Crystal	Case	Theory	Remark	Result
an isolated pair of neutral K and Ir atoms	lowest electronic state found, positive if the Ir end is positive	scalar-relativistic r2SCAN	-	dipole moment (0.3 Å apart) 4.39 D; dipole moment (0.35 Å apart) 3.81 D; dipole moment (0.4 Å apart) 3.32 D; dipole moment (0.45 Å apart) 2.28 D; dipole moment (0.5 Å apart) 0.90 D; dipole moment (0.6 Å apart) 0.04 D
gas-phase dissociative ionization e⁻ + GaMe2(PH3) → GaMe(PH3)⁺ + CH3 + 2 e⁻	-	B2GP-PLYP-D3(BJ)//ωB97X-D3(BJ)	not checked against measurements	thermochemical threshold energy at 0 K 8.41 eV
Ce-doped β-Ga2O3 (C2/m, 8.33% of Ga sites substituted, 3.2×10²¹ cm⁻³)	periodic array of neutral dopants, site beside 6 O, at the undoped r2SCAN lattice	r2SCAN	not checked against measurements; dopant states pin the Fermi level, so the carrier count is an estimate	change from spin-orbit coupling in the Fermi level's depth in the band (undoped host with as many electrons in rigid bands) 0.000 eV
ethanol/Mo(110) adsorption system with a clean substrate surface	0.89 intact molecules per nm²	r2SCAN+rVV10	this method missed its lab check	adsorption energy (negative if bound) -1.09 eV
amorphous gallium zinc oxide (2:1 Ga:Zn) with one O replaced by N	O site originally coordinated by three Ga atoms at 1.84, 1.86 and 1.87 Å	HISS	a learned potential made the glass; not checked against measurements, and a related check on crystals missed; a single hole may be bound too weakly; one site in one model	effective correlation energy U 0.13 eV
gaseous CH3CCC(CH3)O	10 Pa diluted in 100 Pa N2	unimolecular rate theory on ωB97M-V//PBE0-D3(BJ)	this method missed its lab check on main-group rates; faster routes may be missing	log10 of an upper bound on the total one-step unimolecular decomposition rate in s⁻¹ (100 °C) -31.9; log10 of an upper bound on the total one-step unimolecular decomposition rate in s⁻¹ (200 °C) -21.2; log10 of an upper bound on the total one-step unimolecular decomposition rate in s⁻¹ (300 °C) -14.2; log10 of an upper bound on the total one-step unimolecular decomposition rate in s⁻¹ (400 °C) -9.4; temperature at which an upper bound on the total one-step unimolecular decomposition rate reaches 0.01 s⁻¹ 640 °C
gas-phase dissociative ionization e⁻ + Ta(NtBu)Br → TaBr + NtBu⁺ (rearranged) + 2 e⁻	-	r2SCAN-D4//ωB97X-D3(BJ)	not checked against measurements; includes a large, rough spin-orbit shift; a ground state's spin is unsure	thermochemical threshold energy at 0 K 12.06 eV
gas-phase reaction TaCl4(NEtMe) → TaCl3(NEtMe) + Cl	-	ωB97M-V//PBE0-D3(BJ)	-	bond dissociation enthalpy at 298 K 358.4 kJ/mol; Gibbs energy of reaction at 298 K and 1 bar 319 kJ/mol; Gibbs energy of reaction at 500 K and 1 bar 292 kJ/mol; Gibbs energy of reaction at 700 K and 1 bar 265 kJ/mol